Computed values

| Formula | Symmetry | System | Functional | Result |
|---|---|---|---|---|
| MgSnBr6 | R-3 | -3% biaxial strain in the (0001) plane | DFT (PBEsol) | E<sub>strain</sub> 6.825 meV per atom; direction-averaged in-plane stress σ<sub>ip</sub> (positive for tension) -1.442 GPa |
| BaCaF4 | Cmcm | - | DFT (PBEsol) | heat of formation -3.82 eV per atom |
| Cu2Al2SeSTe2 | C2 | - | DFT (PBEsol) | polycrystalline longitudinal elastic wave velocity v<sub>l</sub> 4.598 km s⁻¹; shear sound speed (polycrystalline) 2.379 km s⁻¹; Debye temperature Θ<sub>D</sub> from the average sound velocity 278.7 K |
| Na<sub>4</sub>BaAs<sub>2</sub> | R-3m | - | DFT (r2SCAN) | calculated smallest direct gap 1.159 eV |
| Ca<sub>2</sub>Zn<sub>2</sub>S<sub>3</sub>Se | Pm | - | WC | calculated energy band gap 1.56 eV |
| ZnFe7N2 | I4/mmm | - | DFT (r2SCAN) | lowest zone-centre optic mode frequency (negative when imaginary) 49.81 cm^-1 |
| Sn<sub>3</sub>SbO<sub>4</sub>F<sub>3</sub> | R3 | - | DFT-LDA | CBM effective mass 1.24 m0 |
| YMn2O6 | P-31m | - | BLYP | DOS within ~0.2 eV of E<sub>F</sub> 0.551 states/eV per atom; spin polarization near the Fermi level 100 %; highest spin moment of any atom 2.342 Bohr magnetons |
| WMo | P2<sub>1</sub>/m | - | PET-OMAD-S (machine-learned potential) | E − E(Cmmm) -0.53 meV per atom |
| PdSnSb | F-43m | - | sX-LDA | calculated energy band gap 0.00 eV |
| Ca<sub>2</sub>ZnHgAs<sub>2</sub> | Cm | - | hybrid DFT (HSE06) | mixing enthalpy with respect to C2/m CaZnAs and C2/m CaHgAs -20.55 meV per atom |
| LiHF | C2/m | - | PBEsol+D4 | mean atomic volume 8.5 Å3/atom |